Q: What does PBEsol+D3(BJ)+SOC give for a sheet of WSTe (space group R3m) (1L)?
A: The cleavage energy is 0.97 J/m².